Computed values

formula & space group & system & theory & remark & result \\
\hline
MgZn4Se5 & I-4m2 & - & r2SCAN & without LO-TO splitting & highest-frequency Γ mode without LO–TO splitting 338 cm^-1 \\
Al3B2P3As2 & #160 & - & PBEsol & - & lowest Γ-point phonon frequency excluding acoustic modes (imaginary reported as negative) 61.06 cm^-1 \\
Mg3GaC & #221 & - & PBEsol & - & bulk elastic modulus 67 GPa \\
Cs2Fe4Se3S & #38 & - & SevenNet-l3i5 (machine-learned potential) & - & lowest Γ-point phonon frequency excluding acoustic modes (imaginary reported as negative) 55.51 cm^-1 \\
CdBe7S5Se3 & #156 & - & r2SCAN0+SOC & - & calculated electronic band gap 3.69 eV \\
MoMn2Al & Fm-3m & - & vdW-DF2 & - & mean atomic volume 13.4 Å³ per atom \\
TiWC & P31m & - & r2SCAN+SOC & - & calculated electronic band gap 0.00 eV \\
CN & #58 & uniaxial ε_[010] = +1%, ε_⊥ = 0 & HSE06 & - & mean nearest-neighbor separation 1.424 Å; d_min(C–first shell) 1.424 Å; longest C–neighbour distance in the first coordination sphere 1.595 Å \\
Ga2AlP3 & #119 & pressure: 4.5 GPa & rSCAN & - & calculated electronic band gap 1.83 eV \\
In3AlP3Bi & #160 & - & r2SCAN & - & lowest Γ-point phonon frequency excluding acoustic modes (imaginary reported as negative) 49.70 cm^-1; directionally averaged lattice thermal conductivity κ_L at room temperature 11.20 W/mK; 300 K lattice thermal conductivity (LTC) transverse to the c axis 10.21 W/mK; κ_L,c(300 K) 13.18 W/mK; orientation-averaged phonon thermal conductivity at room temperature for isotopically pure material 11.22 W/mK \\
V2Fe & Cmcm & - & r2SCAN & - & mean atomic volume 12.0 Å³ per atom \\
Pd5Co & #123 & - & PET-OMat-S (machine-learned potential) & not the ground state & mean atomic volume 14.6 Å³ per atom \\
Cs2Ag2TiSe4 & #21 & - & LDA & doubtful: it includes the strain energy of another functional's geometry & formation energy from the elements -0.93 eV per atom \\
Co2ZnGe2 & P-3m1 & - & vdW-DF-C09 & - & near-Fermi-level density of states (DOS, window half-width ≈ 0.2 eV) 0.736 states/eV per atom \\
CsCuF5 & #71 & - & HISS & - & mean atomic volume 16.8 Å³ per atom \\
NaLi2Ac3Sb3H3 & #146 & - & HSE06 & doubtful: it includes the strain energy of another functional's geometry & LiAcSbH–NaAcSbH mixing energy (P3m1 endmembers as reference) 2.334 meV per atom \\
AlGaPN & #119 & - & r2SCAN & doubtful: the cell and its end members may not have kept one structure & Ga2PN–Al2PN mixing energy (P4/mmm endmembers as reference) 13.19 meV per atom \\
PtSSe & P2/m & - & LDA & - & near-Fermi-level density of states (DOS, window half-width ≈ 0.4 eV) 0.161 states/eV per atom \\
Ga5NAs4 & #82 & - & optB88-vdW & doubtful: the gap is so narrow that the bands may be inverted & harmonic mean of the directional hole effective masses 0.052 m₀ \\
Nb2Rh2BiSb & #115 & - & PBEsol & - & magnetic moment per atom 0.26 μB per atom \\
B3PAsSb & #156 & uniaxially strained by -0.8% along [0001] & PBEsol & - & mean atomic volume 14.2 Å³ per atom \\
CsSnF2Br & Cm & +0.75% uniaxial strain along [010] & PBEsol & - & static k value 12.9 \\
FePd2Al3 & #164 & - & r2SCAN & not the ground state & near-Fermi-level density of states (DOS, window half-width ≈ 0.4 eV) 0.410 states/eV per atom; spin polarization near the Fermi level -17.63 %; highest Γ-point phonon frequency of the simulation cell 307.0 cm^-1; highest spin magnetic moment among all atomic sites 1.871 Bohr magnetons; FeAl–PdAl mixing energy (Pm-3m endmembers as reference) -17.49 meV per atom \\
CaPdAlSi2 & #119 & (100) biaxial strain, ε = +1.2% & HSE06 & - & lowest Γ-point phonon frequency excluding acoustic modes (imaginary reported as negative) 83.02 cm^-1 \\